In2B2PAs3 (Cm) ((010) in-plane biaxial strain of -0.75%) was studied in r2SCAN meta-GGA, where its largest In–ligand distance in the first coordination shell equals 2.616 Å and its lattice strain perpendicular to the (010) planes equals 0.520 %.
Ti5Ag3Ga2 (P3m1) was studied in DFT (PBEsol), where its cell volume per atom equals 16.4 A^3/atom.
LuIrAl (P-62m) (-1.2% biaxial strain in the (0001) plane) was studied in HSE12s+SOC, where its computed band gap equals 0.00 eV.
Co4Al3Ni (Immm) was studied in r2SCAN meta-GGA, where its total magnetic moment per atom equals 0.73 μ_B/atom.